First-principles data

| compound | space group | system | method | remark | surface energy [J/m2] |
|---|---|---|---|---|---|
| In7AlP8 | F-43m | (331) surface | r2SCAN+rVV10 | may be polar | 1.06 |
| Ta₃B₂C₂ | R-3m | (0001) surface | r2SCAN | - | 2.82 |
| VTcSi₄ | Cmmm | (001) surface | r2SCAN | - | 2.05 |
| ZnZrSn₅O₁₃ | C2/m | (001) surface | r2SCAN | - | 1.23 |
| Fe₃Cd₂B | P4₁32 | (100) surface | r2SCAN | - | 1.10 |
| MnAl (manganese aluminum) | Pmma | (111) surface | r2SCAN | - | 1.59 |
| PaZrBi | I4/mmm | (001) surface | PBEsol | - | 0.80 |
| Ni6RuZn | Fm-3m | (111) surface | r2SCAN | - | 2.05 |
| Sr₂Ru₃O₁₀ | P1 | (-112) surface | r2SCAN | - | 0.61 |
| Ti₄ON | I4₁md | (100) surface | r2SCAN | - | 2.34 |
| PtSbAs | P2₁3 | (210) surface | r2SCAN+rVV10 | may be polar | 1.55 |
| Cd₆ZnSb₂Te₄ | C2 | (110) surface | r2SCAN+rVV10 | may be polar | 0.44 |
| ThTeS | Pnma | (001) surface | r2SCAN | - | 0.63 |
| AgCu₄I₅ | I-4 | (120) surface | r2SCAN | - | 0.12 |
| ordered Hf₁.₅Zr₀.₅O₃ | Cmm2 | (101) surface | LDA | - | 2.02 |
| Li₂PdAl | P4₂/mmc | (112) surface | r2SCAN | - | 1.02 |